DFT results

1. ZrOHCl [Pmm2, #25], -0.8% biaxial strain in the (001) plane: GGA-PBE DOS within ~0.2 eV of E_F 0.590 states/eV per atom, average v_F 2.176 10⁵ m/s, ΔE vs. the undeformed cell 1.211 meV per atom, half-trace of the in-plane stress tensor (compression negative) -1.487 GPa